Simulation summary

When Mg12Sc (I4/mmm) is calculated with SevenNet-0 (machine-learned potential), the elastic constant C44 is 13.18 GPa and the Poisson's ratio (Hill average) is 0.347.

When the (110) face of TaCoAl2 (P4/mmm) (8.0-Å-thick slab) is calculated with DFT-PBEsol, the work function is 4.48 eV.

We ran hybrid DFT (HSE06) on a neutral Ca interstitial in Ca3MgIn12 (P4/mmm) (32-atom cell, from the pure elements) (remark: doubtful: it includes the strain energy of another functional's geometry) and found that its defect formation energy is 0.60 eV.

When the (100) surface of Hg3STe2 (Imm2) (8.9 Å film) is calculated with vdW-DF-cx, the ionization potential is 5.22 eV.

When Cd2HgSe2Te (Cm) is calculated with hybrid DFT (HSE06), the computed smallest direct gap is 0.764 eV.

We ran DFT (r2SCAN) on CaTiIr2Ge (I-4m2) and found that its lattice constant a is 4.051 Å, its lattice constant c is 11.26 Å, its density is 9.796 g/cm³, its mean distance to the nearest neighbour is 2.655 Å and its shortest distance between two atoms is 2.534 Å.

When germanium-site tin in Si3C2Ge (P2) (site fraction 1/4) is calculated with DFT (LDA), the density of states within about 0.4 eV of the Fermi level is 0.112 states/eV per atom.

We ran PET-OMat-S (machine-learned potential) on a neutral Cu interstitial in TlIn4I5 (Immm) (30-atom cell, from the pure elements) and found that its defect formation energy is 1.34 eV.